DFT results

Task: estimate the r²SCAN result for S on Si's site next to interstitial O in diamond cubic Si in Fd-3m (charge 0, Cs symmetry, atom: the defect's S, with 3 Si and 1 O as neighbours).
Answer: maximum eigenvalue of the atom's 3×3 on-site Hessian block (all other atoms frozen) 15.3 eV/Å², second-largest eigenvalue of the single-atom Hessian (all other atoms frozen) 6.54 eV/Å² and self-force constant along the softest principal axis with the rest of the lattice frozen 5.09 eV/Å²

Task: estimate the PBE0-D3(BJ) result for the gas-phase reaction CoCp(CO)(PF3) → CoCp(CO) + PF3.
Answer: interatomic distance from cobalt to the phosphorus atom of the leaving ligand in the reactant 2.012 Å, sum of Wiberg-Mayer bond orders to the leaving ligand 0.84, k_rel (relaxed force constant) of the bond undergoing dissociation 280 N/m, atoms-in-molecules (AIM) charge on the leaving ligand in the reactant -0.01 e and non-ZPE-corrected dissociation energy to fragments in their unrelaxed geometries 151 kJ/mol

Task: estimate the HSE06 ΔSCF on r2SCAN+rVV10 geometries result for α-quartz SiO2(10-10) with 7.6 vicinal silanols per nm² (remark: its lab check passed, but had no case like this).
Answer: EB(Si 2p3/2) (interior site ~5 Å deep, E_vac = 0, calibrated to one experimental line) 108.83 eV and EB(O 1s) (interior site ~5 Å deep, E_vac = 0, calibrated to one experimental line) 538.09 eV

Q: What does r2SCAN-D4//ωB97X-D3(BJ) give for the gas-phase dissociative electron attachment e⁻ + GaCl3(py) → GaCl2(py)⁻ (as loosely held pieces) + Cl (py: pyridine) (remark: not checked against measurements)?
A: The thermodynamic threshold (T = 0 K) is 2.20 eV.

Q: What does RPBE//r2SCAN+rVV10 give for the reaction Cl* + H* → HCl(g) (recombinative desorption) at neighbouring atoms of two dimers in one row (Si-Cl and Sn-H) on Si(001)-(2×1) with all other surface sites capped by H (lateral cell area of 2.36 nm²) (remark: r2SCAN+rVV10 missed its lab check on barriers; the saddle may be that of another motion)?
A: The E_act is 1.92 eV, the backward barrier from the adsorbed products is 0.02 eV and the overall energy barrier including desorption (largest rise from any state to a later one) is 1.92 eV.

Task: estimate the RPBE on r2SCAN geometries result for ruthenium impurity atoms dissolved in Zr in P6₃/mmc (remark: the same calculation in r2SCAN missed its lab check on differences between solutes).
Answer: equilibrium activation enthalpy of vacancy-assisted diffusion, with its most stable site as the zero of energy 2.62 eV

Q: What does LAK ΔSCF on r2SCAN geometries give for a metal with a share of the trapped electrons at an O vacancy (charge 0) in amorphous In-Zn oxide (In:Zn = 1:5) (remark: not checked against measurements; a learned potential made the glass; some sites may ionize in a larger cell)?
A: The ΔEB(In 3d) relative to the In average in the defect-free film (mean of 5 sites where the atom is In) is -0.23 eV, the lower end of the range of In 3d binding-energy shifts ΔEb at 5 In sites (zero at the In mean of the film without defects) is -0.47 eV, the Eb(In 3d, highest of 5 In sites) − Eb(In 3d, defect-free film mean) is 0.05 eV, the 1-standard-deviation spread of the In 3d XPS chemical shift over the 5 sites at which that atom is indium is 0.21 eV, the ΔEB(Zn 2p) relative to the Zn average in the defect-free film (mean of 9 sites where the atom is Zn) is -0.10 eV and the lower end of the range of Zn 2p binding-energy shifts ΔEb at 9 Zn sites (zero at the Zn mean of the film without defects) is -0.52 eV.

Q: What does a collision-limit estimate on r2SCAN-D4//PBE0-D3(BJ) give for the gas-phase reaction GeMe(OH)3 → GeMe(OH)2 + OH (remark: not checked against measurements)?
A: The upper-bound log10 k(p→∞) at 200 °C, with k in s⁻¹ is -28.3, the upper-bound log10 k(p→∞) at 300 °C, with k in s⁻¹ is -20.1 and the upper-bound log10 k(p→∞) at 400 °C, with k in s⁻¹ is -14.4.